Calculated properties

Calculations on Zr (single atom) / free-standing pristine 1L 1T-SnS₂ (at the site where it adsorbs) with r2SCAN+rVV10 (remark: the spin state depends on the k-mesh) yield a Hirshfeld atomic spin moment, Zr of 0.09 Bohr magnetons and a total magnetic moment of 2 Bohr magnetons.
With r2SCAN+rVV10, we obtain for Zr adatom on porous free-standing graphene lacking one six-atom ring, the 6 dangling-bond edge atoms each capped by one F (at the first-order saddle point of the penetration path) (remark: the spin state depends on the k-mesh) a Hirshfeld atomic spin moment, Zr of 1.17 Bohr magnetons and a total magnetic moment of 2 Bohr magnetons.